First-principles data

rutile SnO2 [P42/mnm], Sb on Sn's site next to a vacancy of Sn, charge -2, spin 1/2, about C1 symmetry, nucleus: Sn with 6 O at 1.94 to 2.10 Å, 4.73 Å from the atom with the most spin
functional: DD-PBE0 on HSE06 geometries
remark: not fully relaxed; the isotropic part lacks core polarization
Fermi contact term of the ¹¹⁹Sn hyperfine interaction: 12.0 MHz
axial component b of the tin-119 hyperfine tensor (A∥ = A_iso + 2b): -1.13 MHz